{"compound": "gas-phase reaction InMe2(OSiMe3) → InMe2 + OSiMe3", "method": "a collision-limit estimate on r²SCAN-D4//PBE0-D3(BJ)", "remark": "not checked against measurements", "log10 of an upper bound on the high-pressure rate constant in s⁻¹ (200 °C)": -23.6, "log10 of an upper bound on the high-pressure rate constant in s⁻¹ (300 °C)": -16.0, "log10 of an upper bound on the high-pressure rate constant in s⁻¹ (400 °C)": -10.8}
{"compound": "bare (0001) face of ruthenium", "system": "reaction Hf(OtBu)4 → C16H35HfO4* + H* (by C-H scission; Hf(OtBu)4 = tetrakis(tert-butoxo)hafnium), simulation cell cross-section 1.57 nm²", "method": "r²SCAN+rVV10", "Bader charge of the reacting Ru atom at the transition state [e]": 0.06, "Bader charge of the reacting C atom at the transition state [e]": -0.17, "Bader charge of the reacting H atom at the transition state [e]": -0.03}
{"compound": "gas-phase dissociative ionization e⁻ + thiophene → C4H3S⁺ (SMILES [c]1ccsc1) + H + 2 e⁻", "method": "ωB97M-V//ωB97X-D3(BJ)", "remark": "not checked against measurements; a ground state's spin is unsure", "thermochemical threshold energy at 0 K [eV]": 13.53}
{"compound": "gaseous CF3OH", "system": "name: trifluoromethanol", "method": "PBE0-D3(BJ)//ωB97X-D3(BJ)", "vertical ionization energy [eV]": 13.52, "adiabatic ionization energy [eV]": 12.72}
{"compound": "amorphous 2:3:1 indium-gallium-zinc oxide", "system": "O atom (bonded to 1 In, 1 Ga and 2 Zn; 3.34 Å from the defect) at an O vacancy (charge 0; the missing O was bonded to 1 In and 3 Ga; nearest metals In at 1.8 Å, Ga at 2.0 Å, Ga at 2.3 Å, Ga at 2.3 Å and Zn at 3.5 Å)", "method": "r²SCAN", "remark": "such values missed their lab check; a learned potential made the glass; the sign means little, as η is near 1", "quadrupole coupling C_Q of ¹⁷O [MHz]": 3.62, "field-gradient asymmetry η": 0.96}
{"compound": "amorphous 2:2:1 indium-gallium-zinc oxide", "system": "In atom (bonded to 6 O at 2.10 to 2.35 Å), defect-free, melt-quenched sample 1", "method": "r²SCAN with semicore states", "remark": "such values missed their lab check, which had only other elements; a learned potential made the glass; the sign means little, as η is near 1", "quadrupole coupling C_Q of ¹¹⁵In [MHz]": 155}
{"compound": "In-Zn-O in the amorphous phase (In:Zn at. ratio 2:1)", "system": "In atom (bonded to 5 O at 2.10 to 2.25 Å), defect-free, melt-quenched sample 1", "method": "HSE06 on r²SCAN geometries", "remark": "such values missed their lab check, which had only other elements; a learned potential made the glass; the sign means little, as η is near 1", "quadrupole coupling C_Q of ¹¹⁵In [MHz]": -193}
{"compound": "Sb_W in free-standing monolayer 2H-WSe2", "method": "rev-vdW-DF2", "remark": "a lower bound, as the guest's own compounds aren't counted; not checked against measurements", "formation energy when neutral (W-rich, with Sb from solid Sb) [eV]": 4.47, "formation energy when neutral (Se-rich, with Sb from solid Sb) [eV]": 2.99}